Simulation summary

grain-boundary diffusion of F along the (20-21)[1-210] symmetric tilt boundary of hcp Ru by DFT (PBEsol) (remark: the same calculation in r2SCAN missed its lab check) → migration energy of the F–vacancy pair on Ru sites along [1-210] 1.70 eV, migration energy of the F–vacancy pair on Ru sites along [10-1-4] 3.88 eV, activation energy for migration of interstitial F along [1-210] 0.59 eV, activation energy for migration of interstitial F along [10-1-4] 2.35 eV